DFT results

Calculations on surface-bound Mo(CO)4 on (10-11)-oriented hexagonal MoSi2 with silicon termination with optB88-vdW//rev-vdW-DF2 (remark: the same calculation in rev-vdW-DF2 missed its lab check) yield a formation energy referenced to solid Mo and gas-phase CH4, H2O and H2 of 5.59 eV.

Calculations on an O atom (bonded to 1 In and 3 Zn; 3.92 Å from the defect) at interstitial H (charge +1; as a hydroxyl; nearest metals In at 2.3 Å, Zn at 2.5 Å, In at 2.6 Å, In at 2.6 Å and In at 2.9 Å) in amorphous indium zinc oxide with an atomic In:Zn ratio of 1:1 with r2SCAN (remark: such values missed their lab check; a learned potential made the glass) yield a NQCC C_Q for ¹⁷O of -1.14 MHz and an asymmetry parameter η of the electric field gradient tensor of 0.53.

With r2SCAN, we obtain for the Ga-vacancy pair (Ga_La–V_La) in hexagonal lanthanum sesquioxide (ground-state configuration along the migration path) (remark: a rival form or path lies close; an unsure charge correction; not checked against measurements) a relaxation volume in charge state -3 with the Fermi level at the valence band maximum of -1.8 Å³ and a relaxation volume of the defect with charge -3, electron chemical potential at the CBM of -2.7 Å³.

Calculations on a Cl atom (bonded to Si of the surface) of reacted Cl2 (split into Cl (on Si) and Cl (with no bond to the surface)) on NH2/H-terminated Si(100)-(2×1) (one of each per dimer, all NH2 on the same side of the dimer row) (coverage 0.85 × 10¹⁴ cm⁻²) with PBEsol ΔSCF on r2SCAN+rVV10 geometries (remark: other products may be lower) yield a Cl 2p3/2 binding energy (referenced to the vacuum level of the adsorbate-free surface, calibrated to one measured line) of 203.34 eV.

Calculations on a N monovacancy in β-trisilicon tetranitride (No. 176) (3-coordinate N site, mean N–Si bond length 1.74 Å, spin-only moments 1 μB (charge 0) and 0 μB (charge -1), charge 0 in a higher-lying local minimum) with HSE06 (remark: such values missed their lab check) yield a full width at half maximum of the emission band at 0 K for electron capture at charge 0 of 0.60 eV and a spectral width of the emission at T = 0 K (h⁺ capture, initial q = -1) of 0.60 eV.

Calculations on the gas-phase dissociative ionization e⁻ + GeH2(NHMe2) → GeH2⁺ (as loosely held pieces) + HNMe2 + 2 e⁻ with B2GP-PLYP-D3(BJ)//ωB97X-D3(BJ) (remark: not checked against measurements) yield a minimum energy thermochemically required for the reaction at 0 K of 9.99 eV.

Calculations on the aqueous cleavage of the Ge-Ge bond of GeH(SiH3)2-GeH3 (a cluster model of SiGe) by HF (3 further explicit waters, etchant at 1 mol/L, direct path with no adduct) with ωB97M-V/SMD//B3LYP-D4 (remark: this method missed its lab check; ωB97M-V's barriers for Ge and SiGe are far above those from measured etch rates) yield a Gibbs free energy barrier at 25 °C (largest rise from the reactants or any preceding minimum) of 170.3 kJ mol⁻¹, a log10 of the Eyring rate constant per bond (s⁻¹) at 25 °C and 1 M etchant of -17.0 and a log_10 of the per-bond second-order Eyring rate constant (M⁻¹ s⁻¹) at 25 °C in the dilute limit of -17.0.

With r2SCAN+rVV10, we obtain for a surface O atom (bonded to 2 Hf, and to Hf of the adsorbate; 0.7 Å below the adsorbate-free surface's top heavy atom) beside the adsorbed product of the step O-H* + O-HfBr3* → (O)2HfBr2* + HBr (earlier: HfBr4 binds at O-H and loses Br as HBr) on HfO2(-111) (monoclinic, hydroxylated, 2.3 terminal OH nm⁻² + 2.3 bridging OH nm⁻²) (coverage 0.76 × 10¹⁴ cm⁻²) (remark: the product may have lower forms) a smallest bond length d(O–Hf) of 2.10 Å, a max. O-Hf bond distance of 2.14 Å and an oxygen–hafnium bond distance to the adsorbate of 2.02 Å.